compound; case; theory; remark; result
baddeleyite-type HfO₂; Ti_Hf–Hᵢ center, charge-state-specific ground-state geometry; HSE06; "the pair may not be bound; the supercell may bias an open shell's anisotropy; not checked against measurements"; "(0/-2) charge transition level above the VBM at -1.5% hydrostatic volume change 4.443 eV; (0/-2) charge transition level above the VBM at +1.5% hydrostatic volume change 4.361 eV; Fermi level above E_V at which the stable charge state changes between 0 and -2, with +2% biaxial strain in the (001) plane 4.319 eV; (0/-2) charge transition level above the VBM at -1% strain under uniaxial stress along [100] 4.439 eV; (0/-2) charge transition level above the VBM at +1% strain under uniaxial stress along [100] 4.347 eV"
pristine RuAl(110); "surface Ru atom (bonded to 6 Al and 4 Ru, and to Cl of the adsorbate; 0.1 Å above the adsorbate-free surface's top heavy atom) beside intact adsorbed HCl, coverage 1.00 × 10¹⁴ cm⁻²"; RPBE ΔSCF on r²SCAN+rVV10 geometries; "its lab check passed, but had no case like this; at best metastable, as a reacted form is lower"; binding energy offset of the ruthenium 3d5/2 photoemission peak from the substrate's own peak 0.05 eV
clean stepped Si(001)-2×1 with rebonded SB steps; "reaction SiCl2(g) → SiCl2* (addition to dangling bonds; the Si atom bridges the two sites) at two neighbouring rebonded atoms at a step's foot (bare Si and bare Si), 4.73 nm² simulation cell"; r²SCAN+rVV10; "not checked against measurements; a structure isn't fully relaxed; the steps were kept buckled, though a level form with spins is lower in some methods"; energy of reaction, from isolated reactants to product -3.21 eV
amorphous Ga-Zn oxide (Ga:Zn = 5:1); "O atom (neighbours Ga at 1.84 Å (which has 3 O), Ga at 1.85 Å (4 O), Zn at 2.05 Å (5 O); 3.24 Å from the defect) at an O vacancy (charge +1; the missing O was bonded to 2 Ga and 1 Zn; nearest metals Ga at 1.8 Å, Zn at 2.0 Å, Ga at 2.7 Å, Ga at 3.2 Å and Ga at 3.7 Å)"; r2SCAN; "not checked against measurements; a learned potential made the glass; this form is never the stable one in HSE06"; "isotropic ¹⁷O hyperfine constant a_iso -39.5 MHz; principal ¹⁷O HFCC (smallest in magnitude) -30.2 MHz; intermediate-magnitude ¹⁷O A-tensor principal component -30.7 MHz; principal value of A(¹⁷O) with the largest magnitude -57.6 MHz"